Computed values

## C interstitial near the interface of SiO2 on the (0001) and (000-1) faces of 4H-SiC, model 3, d = 1.9 Å into 4H-SiC, interface 1, 4H-SiC (0001) (Si face)/SiO2, q = +2: bonded to 1 C + 2 Si, q = -2: bonded to 4 Si
HSE06 results
remark: one site in one model; the defect moves or rebonds away from this site; its depth differs with its charge; this method missed its lab check; includes rebonding
vertical level above valence band of 4H-SiC (charge 0 to -1): 2.79 eV
relaxation energy after the vertical transition (charge 0 to -1): 0.72 eV
vertical level above valence band of 4H-SiC (charge -1 to 0): 1.45 eV
relaxation energy after the vertical transition (charge -1 to 0): 0.62 eV
mass-weighted displacement ΔQ between the charge states (0/-1): 3.2 amu^½ Å